DFT results

Task: estimate the r2SCAN result for cobalt aluminide (CoAl) (Pm-3m) (sheared along [001] on (110), cell otherwise free to relax).
Answer: shear modulus (at small strain) 165 GPa